Simulation summary

crystal; space group; method; result
Co₄Al₄SiGe; C2/m, #12; PET-OMat-S (machine-learned potential); bulk modulus B 150 GPa
BaZn₂Sn; R3̄m, #166; WC; volume per atom 26.2 Å^3/atom